Formula & Space group & Case & Method & Remark & Electron effective mass m* [m_0] & measured \\
\hline
C$_{13}$H$_{11}$Br$_{2}$N$_{2}$Sb & Cm & biaxially strained by +1.6% in the (001) plane & DFT (r2SCAN) & doubtful & 3.76 & - \\
Ca$_{4}$MgTe$_{5}$ & R$\bar{3}$m & - & DFT (r2SCAN) & - & 0.40 & - \\
Sb$_{2}$SeS$_{2}$ & - & sheet & PBEsol+D3(BJ) & - & 0.21 & - \\
Sn$_{2}$GeSi$_{5}$ & Amm2 & - & rSCAN & - & 0.13 & - \\
FrK$_{2}$Cu$_{3}$Sb$_{2}$ & R$\bar{3}$m & - & DFT (r2SCAN) & doubtful & 0.35 & - \\
2H-LiTaS2 & P63/mmc & -0.5% uniaxial strain along [1-100] & DFT-PBEsol & doubtful & 0.46 & - \\
In$_{2}$Al$_{6}$P$_{5}$As$_{3}$ & P3m1 & - & HLE17 & - & 0.20 & - \\
C$_{7}$H$_{5}$As & Pc & - & DFT (LDA) & - & 2.30 & - \\
N & C2/c & at 4 GPa & GLLB-SC & doubtful: the differences between the cells may be largely numerical noise or rounding & 1.68 & - \\
Nb2SbO7F & Cmmm & -1.5% biaxial strain in the (001) plane & hybrid DFT (HSE06) & doubtful & 0.37 & - \\
La$_{6}$BiSbO$_{6}$ & Cm & - & DFT (r2SCAN) & - & 0.86 & - \\
Hf$_{2}$N$_{2}$Se & P6$_{3}$/mmc & biaxially strained by +1.6% in the (0001) plane & MS0 & - & 0.44 & - \\
C4H5N3O2 & P1 & +2% uniaxial strain along [010], other dimensions held & r²SCAN+D3(BJ) & doubtful & 3.52 & - \\
C$_{6}$H$_{4}$F$_{8}$N$_{2}$O$_{6}$ & P$\bar{1}$ & -0.5% [100] uniaxial strain & r²SCAN+rVV10 & doubtful & 8.32 & - \\
S & P21/c & +1% biaxial strain in the (010) plane & rev-vdW-DF2 & doubtful & 1.61 & - \\
Mg$_{2}$Zn$_{2}$Se$_{3}$Te & C2 & - & DFT-PBEsol & - & 0.14 & - \\
SrYF$_{5}$ & Immm & - & DFT (r2SCAN) & - & 0.63 & - \\
C$_{6}$H$_{4}$N$_{2}$Se & P2$_{1}$/c & under 1.5 GPa & r²SCAN+D3(BJ) & doubtful: two programs disagree under rVV10 & 2.54 & - \\
C10H8N2O2Se & P-1 & - & PBEsol+D3(BJ) & doubtful & 4.36 & - \\
La6IrO12 & R-3 & - & mBEEF & doubtful & 4.23 & - \\
willemite-II Si3N4 & I-43d & +1% biaxial strain in the (001) plane & DFT (r2SCAN) & - & 0.58 & Si3N4 (amorphous): electron mass = 0.5 m_e (film, approximate value) \\
KNaPH & P3m1 & -1.5% [11$\bar{2}$0] uniaxial strain & DFT (r2SCAN) & - & 0.32 & - \\
Cu$_{4}$CdHgCl$_{8}$ & Amm2 & fixed Cu$_{4}$CdHgBr$_{8}$ cell & DFT (r2SCAN) & - & 0.32 & - \\
As2SSe2 & R-3m & +2.4% uniaxial strain along [11-20], other dimensions held & r²SCAN+D3(BJ) & - & 0.15 & - \\